Computed values

1. zinc-blende SiGe (F-43m), Ni on Si's site, an ordered alloy, charge -2, spin 1, about C3v symmetry, nucleus: Ge with 1 Ni at 2.33 Å and 3 Si at 2.39 to 2.41 Å, 2.33 Å from the atom with the most spin, mean of 3 alike: PBEsol on HSE06 geometries (remark: not a gapped ground state in this method; the isotropic part lacks core polarization) a_iso(⁷³Ge) -32.8 MHz, ⁷³Ge axial hyperfine parameter b (defined by A∥ = a + 2b) -3.03 MHz
2. diamond-cubic Ge (Fd-3m), monovacancy paired with substitutional S, at the measured lattice, charge -1, spin 1/2, about Cs symmetry, nucleus: Ge with 4 Ge at 2.46 to 2.53 Å, 2.53 Å from the atom with the most spin, mean of 2 alike: DD-PBE0 on HSE06 geometries (remark: probably depends on the cell's size; sensitive to the k-mesh; the isotropic part lacks core polarization) a_iso(⁷³Ge) -23.6 MHz, ⁷³Ge axial hyperfine parameter b (defined by A∥ = a + 2b) -3.04 MHz